Simulation summary

| compound | symmetry | case | theory | remark | E<sub>form</sub> [eV] |
|---|---|---|---|---|---|
| Ti2InGa | P4/mmm | neutral Ti vacancy, 32-atom cell, from the pure elements | DFT (r2SCAN) | - | 1.6 |
| MgY<sub>2</sub>ScC | No. 123 | neutral Mg<sub>Y</sub> center, supercell size: 40 atoms, reference: pure elements | PET-OMAD-S (machine-learned potential) | - | 1.0 |
| Sr2Ag4Zn3In | P-4m2 | neutral Zn-on-Ag antisite (site 2 of 3), 30-atom cell, from the pure elements | r²SCAN+SOC | doubtful: it includes the strain energy of another functional's geometry | 0.0 |
| Sr<sub>3</sub>PtGa<sub>3</sub>Ge<sub>2</sub> | No. 157 | neutral v<sub>Ge</sub> center, supercell size: 27 atoms, reference: pure elements | DFT-PBEsol | - | 0.6 |
| V-phase Sc<sub>2</sub>AlSi<sub>2</sub> | - | neutral B<sub>i</sub> center, supercell size: 30 atoms, reference: pure elements | MACE-MPA-0 (machine-learned potential) | - | 0.5 |
| Pb<sub>2</sub>CdSe<sub>2</sub>Te | No. 164 | neutral H<sub>i</sub> center, supercell size: 24 atoms, reference: pure elements | hybrid DFT (HSE06) | doubtful: it includes the strain energy of another functional's geometry | 1.6 |
| Zn<sub>8</sub>S<sub>5</sub>SeTe<sub>2</sub> | No. 156 | neutral S<sub>Te</sub> center (site 1 of 2), supercell size: 64 atoms, reference: pure elements | DFT (r2SCAN) | - | -1.2 |
| Pb<sub>6</sub>Cd<sub>2</sub>SeTe<sub>7</sub> | No. 6 | neutral Te<sub>Pb</sub> center (site 5 of 6), supercell size: 32 atoms, reference: pure elements | r²SCAN+SOC | doubtful: it includes the strain energy of another functional's geometry | 1.4 |